Computed values

defect chalcopyrite HgAl2S4 / DD-RSH-CAM with spin-orbit coupling / calculated bandgap difference (lowest direct − fundamental, DD-RSH-CAM): 0.09 eV
FeRuSi in P3m1, trigonal / r2SCAN+rVV10 / max. atomic moment: 3.03 μB / μ0M: 0.00 T / magnitude of the spin polarization at the Fermi level: 0.0 % / energy advantage of parallel spin alignment over the best alternative arrangement: -60 meV per magnetic atom
LiY3Mn3Ge2 in P-62m, hexagonal / r2SCAN / max. atomic moment: 4.12 μB / μ0M: 0.00 T / magnitude of the spin polarization at the Fermi level: 0.0 % / energy advantage of parallel spin alignment over the best alternative arrangement: -145.7 meV per magnetic atom
EuPt2Si2 in P4/nmm, tetragonal / r2SCAN / ρ_calc: 11.16 g cm⁻³ / energy relative to the most stable decomposition products: -64 meV per atom / cohesive energy Ec: 5.65 eV atom⁻¹ / density of states at the Fermi energy: 0.66 per eV per atom
LiOH in Ama2 / DD-r2SCANH / calculated Eg: 9.37 eV
Zr2PdAu3Zn2 in P4/nmm, tetragonal / PBE / ρ_calc: 11.77 g cm⁻³ / cohesive energy Ec: 3.96 eV atom⁻¹ / density of states at the Fermi energy: 0.61 per eV per atom
Mn(CN)2 in P42nm / r2SCAN / ρ_calc: 1.58 g cm⁻³ / energy relative to the most stable decomposition products: 370 meV per atom / cohesive energy Ec: 5.49 eV atom⁻¹
HgSnF8 in C2/m, monoclinic / optB86b-vdW / ρ_calc: 4.61 g cm⁻³ / energy relative to the most stable decomposition products: 38 meV per atom
Rb2CoS2 in Ibam, orthorhombic / PBE / average volume per atom: 28.6 Å^3/atom
BrF5 in I4 / r2SCAN / magnetization M: 0.00 Bohr magnetons per atom
NiFeO3 in R-3 / r2SCAN+U / ρ_calc: 5.54 g cm⁻³ / energy relative to the most stable decomposition products: 98 meV per atom / density of states at the Fermi energy: 0.23 per eV per atom
BaLuF5 in P4/mmm, tetragonal / HSE06 / calculated smallest direct band-gap energy Eg,dir: 8.75 eV
Cs2BeSn in Cmcm, orthorhombic, non-spin-polarized / r2SCAN / ρ_calc: 3.95 g cm⁻³ / cohesive energy Ec: 2.14 eV atom⁻¹
(0001)-oriented β-hafnium nitride bromide surface in R-3m, rhombohedral / r2SCAN+D4 / ionization potential (IP): 6.48 eV
KSi2O3N in P21, monoclinic / r2SCAN / average volume per atom: 14.7 Å^3/atom
ZnSc2Se4 in Fd-3m, cubic, compare: mixture / RPBE against the same mixture / RPBE formation energy with respect to the mixture of competing phases: 20 meV per atom